First-principles data

Q: What does transition-state theory on rev-vdW-DF2//r²SCAN+rVV10 (no better than guessing on published processes) give for the initial uptake of methoxo(methyl)bis(methylcyclopentadienyl)hafnium with no inhibitor on non-crystalline WO3 bearing 4.1 surface OH per nm² to mimic the native oxide of W metal in comparison with non-crystalline SiO2 bearing 4.1 surface OH per nm² (precursor partial pressure 10 Pa) (remark: this method missed its lab check on sticking probabilities; first steps on ideal surfaces, not a film's selectivity; one patch of a glass that a learned potential made; the reference surface relaxed to a lower form; the slab has a lower form; this approach missed its lab check on selectivity; uptake on oxidised W may be too high)?
A: The lg of the uptake rate on surface-oxidised W relative to that on SiO2, at 150 °C is 0.1, the lg of the uptake rate on surface-oxidised W relative to that on SiO2, at 250 °C is 0.9 and the lg of the uptake rate on surface-oxidised W relative to that on SiO2, at 350 °C is 1.9.